First-principles data

r2SCAN predicts that an O atom (neighbours Ga at 1.85 Å (which has 5 O), Ga at 1.87 Å (4 O), Ga at 1.95 Å (5 O); 2.57 Å from the defect) at an O vacancy holding one H (charge -1; as H on metal; the missing O was bonded to 3 Ga; nearest metals Ga at 1.7 Å, Ga at 1.7 Å, Ga at 2.0 Å, Ga at 3.3 Å and Ga at 3.3 Å) in amorphous Ga2O3 (remark: not checked against measurements; a learned potential made the glass; metals trap two of the electrons; without the cell's charged background, about 0.2 eV higher per unit of positive charge; with the core hole its sign may differ) has an initial-state O 1s binding energy relative to the average for oxygen in the defect-free film of -0.13 eV and an initial-state O 1s core-level binding energy shift relative to the same atom in the defect-free structure of -0.50 eV.
PBE0-D3(BJ) on r2SCAN+rVV10 geometries predicts that the reaction As-As + HF → As-F + H-As of one molecule with one As-As bond in glassy As2Se3 (one 2.52 Å bond taken as representative, with the attacked As bonded to 2 Se and 1 As and the leaving As bonded to 2 Se and 1 As at angles of 93° and 106° to the bond) (remark: the same calculation in r2SCAN+rVV10 missed its lab check on reaction energies; a learned potential made the glass) has an energy change on reaction, starting from the free gas and the gas-free glass (negative when favoured) of 0.72 eV.
DD-PBE0 on HSE06 geometries gives the Ta_Al defect in w-AlN (charge -1, spin 3/2, about Cs symmetry, nucleus: Al with 4 N at 1.82 to 1.90 Å, 3.21 Å from the atom with the most spin, mean of 2 alike) (remark: sensitive to the k-mesh) a ²⁷Al nuclear quadrupole coupling constant (NQCC) of -3.71 MHz and a Voronoi spin population of the atom of 0.023 electrons.
DD-PBE0 on HSE06 geometries gives the F_O–W_Hf pair in ordered Hf0.5Zr0.5O2 [Pc, monoclinic] (polar orthorhombic phase, Hf and Zr in alternate (001) planes, charge +1, spin 1, on the O site with 2 Hf and 1 Zr at a mean 2.11 Å, about C1 symmetry, nucleus: W with 6 O at 2.02 to 2.22 Å and 1 F at 2.14 Å, part of the defect and with the most spin) (remark: transition-metal guests' couplings missed their lab check; much of the isotropic part may be the PAW potential's error; the PAW potential made test molecules' isotropic parts too large; the orbital term is left out, and may be large; the isotropic part lacks core polarization) a ¹⁸³W isotropic hyperfine coupling constant of -204 MHz.
r2SCAN gives an In atom (bonded to 5 O at 2.06 to 2.47 Å) in a-In–Ga–Zn–O with cation ratio In:Ga:Zn = 4:1:1 (melt-quench model no. 6, without defects) (remark: such values missed their lab check, which had only other elements; a learned potential made the glass) a ¹¹⁵In quadrupolar coupling constant C_Q of -186 MHz and a η_Q of 0.88.
HSE06 on r2SCAN geometries gives a Ga atom (neighbours O at 1.88, 1.94, 1.99, 2.14 and 2.19 Å; H at 1.73 Å; nearest metal In at 2.89 Å; 1.73 Å from the defect) at interstitial H (charge -1; as H on metal; nearest metals Ga at 1.7 Å, Ga at 1.9 Å, Ga at 2.8 Å, Ga at 2.9 Å and In at 3.3 Å) in a-In–Ga–Zn–O with cation ratio In:Ga:Zn = 3:2:1 (remark: such values missed their lab check; a learned potential made the glass; usually not the lowest form at this charge) a ⁷¹Ga NMR quadrupolar coupling parameter C_Q of -21.3 MHz and a η_Q of 0.41.
r2SCAN predicts that polar orthorhombic (Pca21) Hf0.5Zr0.5O2 with Al on 6.25% of the cation sites and Ta on 6.25% of the cation sites ((001) film at 0% biaxial strain, one quasi-random Hf14Zr14Al2Ta2O64 cell, uniform polarization reversal with the polar and spacer layers swapping roles) (remark: the same calculation in r2SCAN+rVV10 missed its lab check; real films switch at far lower fields) has an intrinsic coercive field from the maximum slope of the switching path, forward of 19.8 MV/cm and an intrinsic E_c from the steepest slope of the path (backward) of 14.7 MV/cm.
r2SCAN on HSE06 geometries predicts that Cd on Ga's site next to interstitial Li in wurtzite GaN [P63mc] (charge +1, spin 1/2, about Cs symmetry, nucleus: N with 3 Ga at 1.94 to 1.95 Å and 1 Cd at 2.19 Å, with the most spin) has a ¹⁴N quadrupole coupling constant e²qQ/h of 1.42 MHz and a Voronoi spin population of the atom of 0.276 electrons.
PBEsol on HSE06 geometries predicts that an O vacancy (charge 0; 0.3 Å into the amorphous Hf0.5Zr0.5O2 from the interface; nearest its centre are Si at 1.4 Å, Zr at 2.0 Å and O at 2.5 Å) in a stack of amorphous Hf0.5Zr0.5O2 on amorphous SiO2 (remark: atoms' shifts narrowly missed their lab check; one small model of the interface) has an initial-state contribution to the defect-induced O 1s binding-energy shift of an atom 3.4 Å from the defect's center of 0.03 eV, an initial-state O 1s core-level shift (CLS) in binding energy due to the defect for a single atom at 3.5 Å from its centre (lower in value of 2 inequivalent sites there) of -0.18 eV, an initial-state O 1s core-electron binding energy shift (ΔCEBE) induced by the defect on one atom lying 3.5 Å from its centre, the higher in value of 2 classes at that radius of -0.03 eV, an initial-state contribution to the defect-induced Zr 3d binding-energy shift of an atom 3.5 Å from the defect's center of -0.08 eV and an initial-state contribution to the defect-induced Si 2p binding-energy shift of an atom 3.7 Å from the defect's center of -0.23 eV.
BEEF-vdW on rev-vdW-DF2 geometries gives an ordered monolayer of the phosphonic acid C8H19O3P (R-PO(OH)2 → RPO3H* + ½ H2, R = octyl) on clean Al(111) (2-molecule cell, 4.15 molecules/nm²) (remark: this kind of calculation missed its lab check; such changes were mostly too negative; a thicker slab binds a little more weakly) a work-function modification Δϕ due to the coating of -1.72 eV.
r2SCAN+rVV10 gives the etch reaction MgF2(s) + H(Me2amd)(g) → MgF(Me2amd)(g) + HF(g) (Me2amd = N,N'-dimethylacetamidinate) of solid MgF2 [P42/mnm] an overall reaction energy per atom removed of 4.29 eV.
optB88-vdW//rev-vdW-DF2 gives Ti(CH3CH(CH3)OH)(NH2) adsorbed on N/Ti-terminated TiN(100) (remark: the same calculation in rev-vdW-DF2 missed its lab check; some starts fell apart, so it may be short-lived) a formation energy E_f with respect to solid titanium and gaseous CH4, H2O, NH3 and H2 of 1.18 eV.
RPBE//r2SCAN+rVV10 predicts that the etch step *InF4 + HCl(g) → *InF4-Cl + H (on 1 F) (HCl splitting its H-Cl bond) on fluorinated (111) surface of bixbyite In2O3 (10.1 F per nm²) (A_cell = 1.78 nm²) (remark: not checked against measurements; other bonds change too; the product isn't quite the equation's; the surface has many forms, and lower ones may exist) has a reaction energy ΔE_r (product relative to isolated reactants) of -0.21 eV.
B3LYP-D4/C-PCM gives the first transition state of Hf-O bond breaking in the wet etching of HfO2 by aqueous H2PO4⁻ (cluster model Hf(OH)3-OHf(OH)3) (3 further explicit waters, etchant at 1 mol/L, a path on which the metal first binds the new group; at this point: Hf-O forms) an imag. freq. (abs. value) of 68 cm^-1 and a r(Hf–O, forming) of 3.200 Å.
DD-r2SCAN predicts that the C_O–Ge_Al pair in alpha-Al2O3 [R-3c, rhombohedral] (charge-state-specific ground-state geometry) (remark: the supercell may bias an open shell's anisotropy; not checked against measurements) has a formation energy sensitivity to equibiaxial tensile strain in the (001) plane for the defect with charge 0, ∂E_form/∂ε of -202 meV/%, a dE_f/dε for uniaxial stress ∥ [100] (ε > 0 in tension, q = 0, min. over orientations) of -90 meV/% and a rate of change of the formation energy with uniaxial-stress tensile strain along [100], q = 0, highest value over orientations of -55 meV/%.
optB86b-vdW on r2SCAN geometries gives the Ga_Al defect in OsAl [Pm-3m, cubic] (remark: not checked against measurements) a defect formation energy of dissolved Ga, chemical potentials fixed by bulk Ga and bulk Al of 0.95 eV.
transition-state theory on rev-vdW-DF2//r2SCAN+rVV10 gives the reaction NH3 → NH2* + H* (dissociative adsorption) on bare siloxane-terminated α-quartz SiO2(0001) (A_cell = 1.44 nm²) (remark: r2SCAN+rVV10 missed its lab check on barriers; another bond may react more easily; may be largely strain; the saddle may be that of another motion; this method's largest rise lies between other states) a common logarithm of the reaction rate in s⁻¹ per open site under 1 Torr of reactant gas at 100 °C of -25.1, a common logarithm of the reaction rate in s⁻¹ per open site under 1 Torr of reactant gas at 200 °C of -19.4, a common logarithm of the reaction rate in s⁻¹ per open site under 1 Torr of reactant gas at 300 °C of -15.6 and a common logarithm of the reaction rate in s⁻¹ per open site under 1 Torr of reactant gas at 400 °C of -12.9.
HSE06 on r2SCAN geometries predicts that an In atom (bonded to 6 O and 1 H; to 5 O without the defect; 2.39 Å from the defect) at an O vacancy with one H 4.2 Å away (charge -1; as H on metal; the missing O was bonded to 2 In and 1 Zn; the metals nearest to the vacant site are In at 1.6 Å, In at 1.8 Å, Zn at 2.2 Å, Zn at 2.6 Å and In at 3.4 Å) in InGaZnO4 (amorphous, low density, 5.24 g/cm³) (remark: such values missed their lab check, which had only other elements; a learned potential made the glass; metals trap two of the electrons, and in HSE06 such forms are almost never as stable as charge +1) has a ¹¹⁵In quadrupolar coupling constant C_Q of -243 MHz.
ωB97M-V//ωB97X-D3(BJ) predicts that gaseous Co(tBu-dad)2⁺ (cation of: bis(1,4-di-tert-butyl-1,4-diazabutadiene)cobalt) (remark: spin-contaminated) has a 2S+1 (ground state) of 3.
spin-polarized r2SCAN+rVV10 on geometries relaxed without spin predicts that a shorted capacitor of wurtzite Zn0.67Mg0.33O (0001) between Ti(0001) electrodes (8 cation planes thick, ordered alloy with zigzag chains of the rarer cation, hcp Ti strained to fit the film, single domain) (remark: the same calculation in r2SCAN+rVV10 missed its lab check; an electrode reconstructed; an interface reacted; a band edge is near the Fermi level in r2SCAN+rVV10, so carriers may spill into the film; includes any change in the interface's bonding) has a Φ_n(P away from electrode) − Φ_n(P toward electrode) of -0.27 eV.
PBEsol on r2SCAN geometries predicts that an O vacancy (1.9 Å into the monoclinic HfO2(001) from the electrode's outer plane; nearest its centre are N at 0.8 Å, Hf at 1.5 Å and Ta at 2.1 Å) in a stack of (001)-oriented monoclinic HfO2 between (001)-oriented TaN electrodes (remark: atoms' shifts narrowly missed their lab check; one small model of the interface; the stack has a lower, rebuilt form; atoms move off their sites) has an initial-state contribution to the defect-induced N 1s binding-energy shift of an atom 0.8 Å from the defect's center of -0.86 eV, an initial-state contribution to the defect-induced Hf 4f binding-energy shift of an atom 1.5 Å from the defect's center of 0.27 eV, an initial-state contribution to the defect-induced Ta 4f binding-energy shift of an atom 2.1 Å from the defect's center of -0.36 eV, an initial-state contribution to the defect-induced O 1s binding-energy shift of an atom 2.5 Å from the defect's center of -0.08 eV, an initial-state contribution to the defect-induced Hf 4f binding-energy shift of an atom 2.6 Å from the defect's center of -0.42 eV and an initial-state contribution to the defect-induced O 1s binding-energy shift of an atom 2.8 Å from the defect's center of 0.00 eV.
r2SCAN predicts that an In atom (bonded to 6 O; 3.46 Å from the defect) at an O vacancy holding one H (charge +1; as H on metal; the missing O was bonded to 3 In and 1 Zn; nearest metals Zn at 2.0 Å, In at 2.1 Å, In at 2.2 Å, In at 2.8 Å and In at 3.5 Å) in a-In-Zn-O (cation ratio In:Zn = 2:1) (remark: such values missed their lab check, which had only other elements; a learned potential made the glass) has a ¹¹⁵In quadrupolar coupling constant C_Q of 90 MHz and a η_Q of 0.81.
r2SCAN gives an O atom (bonded to 2 Ga and 1 Zn; 2.85 Å from the defect) at an O vacancy with one H 4.0 Å away (charge -1; as H on metal; the missing O was bonded to 1 Ga and 2 Zn; the metals nearest to the vacant site are Zn at 1.4 Å, Zn at 1.7 Å, Ga at 2.1 Å, Ga at 3.1 Å and Zn at 3.2 Å) in a-Ga-Zn-O (cation ratio Ga:Zn = 1:2) (remark: not checked against measurements; a learned potential made the glass; metals trap two of the electrons, and in HSE06 such forms are almost never as stable as charge +1; without the cell's charged background, about 0.2 eV higher per unit of positive charge; with the core hole its sign may differ) an initial-state O 1s binding energy relative to the average for oxygen in the defect-free film of 0.06 eV and an initial-state O 1s core-level binding energy shift relative to the same atom in the defect-free structure of 0.06 eV.
r2SCAN on r2SCAN+rVV10 geometries predicts that a C atom (in C3H5O2; bonded to 2 O and C) of reacted EtCOOH (split into C3H5O2 (on Hf) and H (on O)) on bare, unpassivated (-111) surface of the monoclinic polymorph of HfO2 (surface coverage 0.76 nm⁻²) (remark: other products may be lower) has a C Bader charge (ground state) of 1.63 e.
BEEF-vdW on rev-vdW-DF2 geometries predicts that an ordered monolayer of the carboxylic acid C7H6O2 (R-COOH → RCOO* + ½ H2, R = phenyl) on clean Au(111) (2-molecule cell, 3.92 molecules/nm²) (remark: this kind of calculation missed its lab check; such changes were mostly too negative; without the herringbone reconstruction) has a work-function modification Δϕ due to the coating of -0.79 eV.
rev-vdW-DF2 gives the reaction CF2C(O)CC(CF2)O* → CF2C(O)CC(CF)O* + F* on Al/Cu-terminated η2-CuAl(001) (axes b < c < a) (remark: not checked against measurements) a Δ_rE for separately adsorbed species of -1.55 eV.
r2SCAN predicts that the Sn_Al defect in Ta2AlC [P6_3/mmc, hexagonal] has a local magnetic moment on Sn of 0 Bohr magnetons, a V_rel of 4.8 Å^3, a minimum Sn-Ta distance of 2.87 Å and a minimum Sn-Al distance of 3.15 Å.
HSE06-D3//r2SCAN+rVV10 gives CO2 on an isolated monolayer of WS2 (adsorbed as the whole molecule, 0.72 per square nanometre) (remark: not checked against measurements) an adsorption energy (negative if bound) of -0.23 eV.
LAK + Landauer transport predicts that Sn at the Σ9 (114)[1-10] symmetric tilt boundary in face-centred cubic Ir (taking the place of iridium atoms, 3.19 solute atoms per square nanometre) (remark: the same calculation in r2SCAN missed its lab check on pure metals' clean boundaries; a lower structure may exist; may not be converged) has a change in specific resistance relative to the clean grain boundary of 0.069 fΩ m², an area-normalized resistance of 0.639 fΩ m², a mean probability of electron backscattering at the interface of 56.4 % and a specific Landauer conductance (per unit area) of 0.8818 ×10¹⁵ S/m².
TASK predicts that interstitial H near the interface of pseudomorphic Ge on Si(001) (d = 4.1 Å into Si from interface 1, 2-fold Si coordination for q = +1, 1-fold for q = -1) (remark: one site in one model; one charge is only metastable; its depth differs with its charge; the same calculation in HSE06 missed its lab check) has an ε(+1/0) − E_VBM, Ge of -0.16 eV and an ε(+1/-1) − E_VBM, Ge of -0.25 eV.
r2SCAN predicts that vacancy-assisted Be migration in RuAl [Pm-3m, cubic] (substituting for Ru, as a complex with a vacant Ru site) (remark: this method missed its lab check; an upper bound) has an extrinsic diffusion activation energy (fixed vacancy concentration) of 2.10 eV.
ωB97M-V/SMD//B3LYP-D4 gives the aqueous cleavage of the Si-O bond of Si(OSiH3)3-OSiH3 (a cluster model of SiO2) by two HF (3 further explicit waters, etchant at 1 mol/L, its parts already together, associative path) (remark: this method missed its lab check) a ΔG_RC relative to isolated reactants (T = 25 °C) of 36.8 kJ/mol, a free energy of TS1 (Si–F formation with H transfer) relative to the isolated reactants at 25 °C of 66.1 kJ/mol, a ΔG of the first intermediate (adduct) vs. separated reactants at 25 °C of 63.4 kJ/mol, a ΔG of the second intermediate vs. separated reactants (adduct, 25 °C) of 50.6 kJ/mol, a free energy of adduct intermediate IM3 with respect to the isolated reactants at 25 °C of 54.5 kJ/mol and a G_rel of the 3rd TS (Si-O bond-breaking step, T = 25 °C, zero at isolated reactants) of 54.5 kJ/mol.